Task: estimate the DFT-r2SCAN result for Ba$_2$CeBe$_2$P$_4$ in C2/m, No. 12.
Answer: avg. Bader charge (Ba) 1.34 e, avg. Bader charge (Ce) 1.70 e, avg. Bader charge (Be) 1.57 e and avg. Bader charge (P) -1.88 e

Q: What does DFT-r2SCAN give for Cr3GaN in P-4m2?
A: The average Bader volume per Cr atom is 11.4 Å3, the average Bader volume per Ga atom is 18.6 Å3 and the average Bader volume per N atom is 9.8 Å3.

Task: estimate the DFT-r2SCAN result for BaAu$_2$Ga$_5$ in Immm, No. 71.
Answer: average Bader volume per Ba atom 25.9 Å3, average Bader volume per Au atom 25.5 Å3 and average Bader volume per Ga atom 18.0 Å3

Task: estimate the r2SCAN+rVV10 result for Cs$_2$SBr$_6$ in Fm$\bar{3}$m, No. 225.
Answer: occupation n_5p per Cs atom 6.0, occupied Cs 5p band centre relative to the VBM -6.38 eV, occupation n_3p per S atom 3.4, occupation n_4p per Br atom 5.4 and occupied Br 4p band centre relative to the VBM -1.22 eV

Q: What does r2SCAN+rVV10 give for C$_2$H$_7$CmO$_8$S in P$\bar{1}$, No. 2?
A: The mean atomic volume is 9.3 Å³/atom.

Task: estimate the DFT-r2SCAN result for La$_8$CoIrPt$_2$ in P2/m, No. 10.
Answer: avg. Bader charge (La) 1.09 e, avg. Bader charge (Co) -1.90 e, avg. Bader charge (Ir) -2.38 e and avg. Bader charge (Pt) -2.21 e

Q: What does DFT-r2SCAN give for MgAu$_6$Al$_5$ in Cmmm, No. 65?
A: The average Bader volume per Mg atom is 5.4 Å3, the average Bader volume per Au atom is 25.5 Å3 and the average Bader volume per Al atom is 7.4 Å3.

Task: estimate the DFT-r2SCAN result for ScB$_2$C$_2$ in Pbam, No. 55.
Answer: intraband plasma frequency 4.40 eV, rms band velocity at the Fermi level 6.14 ×10⁵ m/s, resistivity–mean free path product (ρλ) 16.5 ×10⁻¹⁶ Ω m², lowest plasma frequency ω$_p$ 3.64 eV, maximum Drude plasma frequency 5.56 eV and product of bulk resistivity and mean free path (ρ$_{0λ}$) along the optimal axis 10.5 ×10⁻¹⁶ Ω m²

Q: What does DFT-r2SCAN give for Sc$_5$S$_2$ in C2/c, No. 15?
A: The C44 is 53.1 GPa, the C55 is 55.1 GPa, the C66 is 7.5 GPa, the C15 is 3.3 GPa, the C25 is 3.8 GPa and the C35 is -3.8 GPa.

Q: What does r2SCAN+rVV10 give for GeMoTe6 in C2/m?
A: The germanium 4s density of states at the Fermi energy per eV per germanium atom is 0.12, the germanium 4p density of states at the Fermi energy per eV per germanium atom is 0.11, the molybdenum 4d density of states at the Fermi energy per eV per molybdenum atom is 0.50, the tellurium 5s density of states at the Fermi energy per eV per tellurium atom is 0.014 and the tellurium 5p density of states at the Fermi energy per eV per tellurium atom is 0.37.

Task: estimate the DFT-r2SCAN result for Sc$_2$NiPtBi$_2$ in Pm, No. 6.
Answer: mean atomic volume 21.4 Å³/atom

Q: What does DFT-r2SCAN give for Ba$_3$InTe$_2$O$_9$ in P$\bar{3}$m1, No. 164?
A: The real part of the dielectric constant at a wavelength of 633 nm is 4.5 and the imaginary permittivity ε″ at 633 nm is 3.2.